DFT results

Calculations on Y substituting for Zr in Be17Zr2 in R-3m (1 in 4) with r2SCAN yield a substitution energy of 1.05 eV.
With HSE06, we obtain for the point defect Ag_Cu in CuZr2P in Amm2 (1 in 7) a substitution energy of 1.14 eV.
Calculations on the point defect Mg_Ti (11-fold site) in SnTi2 in P63/mmc (1 in 24) with PBEsol yield a substitution energy of 1.00 eV.
Calculations on the point defect P_C (next to 1 H) in ZnC4H2O4 in C2/c (1 in 16) with r2SCAN (remark: doubtful: it includes the strain energy of another functional's geometry) yield a substitution energy of 1.13 eV.
With WC, we obtain for the point defect Ga_Ta in wolframite-type TaScO4 (1 in 4) (remark: doubtful: it includes the strain energy of another functional's geometry) a substitution energy of 8.81 eV.
Calculations on the point defect S_O (site 1 of 3) in WPO5 in C2/c (1 in 20) with HSE06 (remark: doubtful: it includes the strain energy of another functional's geometry) yield a substitution energy of 2.78 eV.
Calculations on the point defect Au_Ag in Ag3Te in Pm-3m (1 in 24) with PET-OMat-S (machine-learned potential) yield a substitution energy of 0.09 eV.
With OFR2, we obtain for the point defect Ta_Yb (3-fold site) in CdCu2Yb5 in Fmmm (1 in 20) (remark: doubtful: it includes the strain energy of another functional's geometry) a substitution energy of 2.83 eV.
With r2SCAN+SOC, we obtain for the point defect Sb_Sn (next to 4 Ag, 2 Cu and 8 Ni) in Sn4Cu3AgNi8 in P4/mmm (1 in 8) (remark: doubtful: it includes the strain energy of another functional's geometry) a substitution energy of 0.18 eV.
With MACE-MPA-0 (machine-learned potential), we obtain for the point defect Sb_P in Ag3PS4 in Pmn21 (1 in 4) a substitution energy of 0.67 eV.
Calculations on the point defect Si_Bi in eulytine-type Bi4Ge3O12 (1 in 8) with OFR2 (remark: doubtful: it includes the strain energy of another functional's geometry) yield a substitution energy of -0.40 eV.
Calculations on the point defect S_Te (next to 3 Ca, 1 La and 2 Y) in Y3LaCa4Te8 in R-3m (1 in 16) with PBEsol yield a substitution energy of -0.95 eV.